| Crystal | Case | Theory | Smallest Wiberg bond order among the Sb–F bonds | max Wiberg BO for Sb–F bonds | Wiberg bond index (WBI) between Sb and the hydroxo ligand |
|---|---|---|---|---|---|
| [SbF3(OH)]⁻ in aqueous solution | seesaw geometry, singlet state | ωB97M-V/SMD//B3LYP-D4 with no outer waters | 0.40 | 0.51 | 0.70 |